DFT results

1. Cd3Ho (space group Cmcm): r²SCAN phonon-limited resistivity at 300 K 18.0 μΩ cm
2. Na3Mg(CO3)(PO4) (space group P21/m), electrons: HSE06+SOC highest power factor over relaxation time (300 K) 3.2 ×10¹⁰ W/(m K² s), highest power factor over relaxation time (600 K) 8.7 ×10¹⁰ W/(m K² s), highest power factor over relaxation time (900 K) 15 ×10¹⁰ W/(m K² s)
3. Ag2CdGeTe2Se2 (space group C2): r2SCAN+SOC (remark: The undoped crystal's own electrons and holes change the coefficient by 10 μV/K or more up to 10¹⁹ per cm³ at 600 K and up to 10²⁰ at 900 K, and the second set's often at heavier doping and lower temperature too. Those values, of which some even have their sign reversed, hang on the gap, and on giving electrons and holes the same relaxation time. r2SCAN usually makes a gap too narrow. HSE06 gives these bands a gap of 0.67 eV) undoped Seebeck coefficient (300 K) -320 μV/K, undoped Seebeck coefficient (600 K) -168 μV/K, undoped Seebeck coefficient (900 K) -122 μV/K
4. TaTiLaO6 (space group Pna21): r²SCAN (remark: without LO-TO splitting) highest zone-center phonon frequency 853 cm-1
5. ordered RuAs1.5P0.5 (space group Pm): r²SCAN (remark: signs depend on the cell's orientation) Pockels coefficient (r11) 1.03 pm/V, Pockels coefficient (r21) 0.98 pm/V, Pockels coefficient (r23) -0.62 pm/V, Pockels coefficient (r31) 0.51 pm/V, Pockels coefficient (r33) -0.48 pm/V, Pockels coefficient (r62) 0.35 pm/V
6. Ag2YbSi2 (space group I4/mmm): r²SCAN superconducting temperature at other mu star (0.10) 0.00 K, superconducting temperature at other mu star (0.16) 0.00 K
7. Ga2PdY (space group Cmcm): r²SCAN phonon energy below which half of the resistivity at 77 K lies 12 meV
8. In3AsSe2S (space group Pmn21): r2SCAN and r2SCAN+rVV10 static dielectric constant 12.4